Simulation summary

Pb<sub>5</sub>Sn<sub>2</sub>S<sub>7</sub> (Immm), in the Pb<sub>5</sub>Sn<sub>2</sub>Se<sub>7</sub> lattice
functional: HSE06 hybrid DFT
calculated band gap: 0.79 eV